Crystal  Symmetry  Method  Density of states within about 0.4 eV of the Fermi level [states/eV per atom]  Shear modulus (Hill average) [GPa]  Young's modulus (Hill average) [GPa]  Elastic constant C11 [GPa]  Elastic constant C12 [GPa]  Elastic constant C13 [GPa]
ReW2Ni12  I4/m  DFT-PBEsol  0.976  115.8  303.8  386.9  194.5  223.7